First-principles data

Calculations on tetragonal Pb<sub>3</sub>O<sub>4</sub> with r²SCAN (remark: no self-trapped carrier was found) yield a hole self-trapping energy of 0.00 eV.

Calculations on Zr<sub>2</sub>GaSb<sub>3</sub> (P-4m2, tetragonal) with r²SCAN+rVV10, for its lowest face yield a surface formation energy per unit area of 0.99 J m⁻² and an electron work function of 4.84 eV.

Calculations on a SrNi<sub>2</sub>(AsO<sub>4</sub>)<sub>2</sub>(0001) slab (R-3, rhombohedral) with r²SCAN+U yield a surface energy of 0.50 J m⁻².

With the study of doping limits (r²SCAN+rVV10, against HSE06's band edges), we obtain for Ca3Ga2P4 (C2/c) an n-type Fermi-level limit below E<sub>C</sub> of 0.23 eV and a p-type doping limit relative to the valence band maximum of -0.38 eV.

Calculations on a Ti<sub>4</sub>Ni<sub>2</sub>O(100) slab (Fd-3m, cubic) with r²SCAN yield an adsorption energy of CO calculated with the r²SCAN functional of -4.238 eV.

Calculations on BaSn<sub>2</sub>P<sub>2</sub> (R-3m, rhombohedral) with r²SCAN+rVV10 yield a volumetric mass density of 5.30 g/cm3, an energy relative to competing phases of 6 meV/atom and an atomization energy per atom of 3.86 eV/atom.

With r²SCAN+rVV10, we obtain for CaMnC (P4<sub>2</sub>/nnm, tetragonal) a calculated bandgap of 0.00 eV.

With r²SCAN+rVV10, we obtain for LiAl2Te3I (Cm) an incompressibility of 23 GPa.

Calculations on Al<sub>2</sub>SeO<sub>6</sub> (P4<sub>2</sub>/mnm, tetragonal) with r²SCAN yield an enthalpy of formation of -2.09 eV/atom.

Calculations on La<sub>5</sub>N<sub>4</sub> (I4/m, tetragonal) with r²SCAN yield an incompressibility of 87 GPa.

With r²SCAN, we obtain for Cr2Ga (I4/mmm) an elongation of the Wulff polyhedron of 1.06, an equilibrium crystal shape (ECS) flatness of 1, a surface area fraction of the dominant form on the equilibrium crystal shape of 36 %, an average surface energy γ<sub>avg</sub> of the Wulff particle of 1.73 J m⁻², an energy of formation for a particle 5 nanometres in size of 0.110 eV/atom and an ECS sphericity of 0.94.

With a fit to the RPA's screening (on r²SCAN's bands), we obtain for Al<sub>2</sub>GeTe (I-42d, tetragonal) a screening wavenumber of 1.14 Å⁻¹.